r2SCAN+U+rVV10 run on Cs3MnCl7 in P4/mbm finished: hole effective mass in the ab plane = 4.8 m0, hole effective mass along the c axis = 2.9 m0
r2SCAN run on NbPd9Cu2 in P4/mmm finished: Nb-4d N(EF) per eV per Nb atom = 1.08, Pd-4d N(EF) per eV per Pd atom = 0.88, Cu-3d N(EF) per eV per Cu atom = 0.32
r2SCAN run on Ni5CuGa6 in Cmmm finished: NN Ni–Ga separation = 2.46 Å, NN Cu–Ga separation = 2.52 Å
r2SCAN run on NaZn(BH4)3 in P21/c finished: sodium electric field gradient (Vzz) = -0.60 ×10²¹ V/m², ηQ(Na) = 0.44, magnitude of the Na quadrupole coupling constant = 1.51 MHz, Na NQR frequency ν_NQR (highest line) = 0.780 MHz, zinc electric field gradient (Vzz) = 7.15 ×10²¹ V/m², ηQ(Zn) = 0.33
r2SCAN+rVV10 run on KPu4Cl12 in Im-3 finished: magnetic moment = 1.2 Bohr magnetons per atom
r2SCAN run on LaCuOS in P4/nmm finished: average Bader volume per La atom = 19.0 Å³, average Bader volume per Cu atom = 12.8 Å³, average Bader volume per O atom = 12.8 Å³, average Bader volume per S atom = 23.0 Å³
r2SCAN run on LaAg8Al4 in I4/mmm finished: formation energy from the elements = -0.2 eV per atom
r2SCAN run on AgInF6 in R-3 finished: NN Ag–F separation = 2.07 Å, NN In–F separation = 2.08 Å
r2SCAN run on TaWCo6 in P-6m2 finished: d ln μ/d ln V of the magnetic moment μ = 2.99, inverse volume compressibility = 229 GPa
r2SCAN+rVV10 run on Ba2SiP4 in Pnma finished: DOS effective mass md* of the conduction band = 2.0 m0, effective density of states for electrons at T = 300 K = 7.1e+19 cm^-3, energy separation between the two lowest conduction bands = 0.00 eV, valence-band hole effective mass = 1.3 m0, mdh* = 2.2 m0, effective density of states for holes at T = 300 K = 8e+19 cm^-3
r2SCAN shifted to the HSE06 gap run on EuBiW2O9 in Pnma finished: real part of the refractive index for E ∥ a at 589 nm = 2.08, refractive index for 589 nm light polarised parallel to the b-axis = 2.16, refractive index at 589 nm for light polarized along c = 2.08
r2SCAN run on Y2AgGa3 in Fmmm finished: mean net atomic charge of Y from Bader analysis = 1.65 e, mean net atomic charge of Ag from Bader analysis = -0.98 e, mean net atomic charge of Ga from Bader analysis = -0.77 e